AlAgTeSe (Pm, monoclinic) by PBEsol+D3(BJ) (remark: doubtful: it includes the strain energy of another functional's geometry) → energy of mixing from AgAlTe2 and AgAlSe2 in the Pmn21 structure 14.92 meV/atom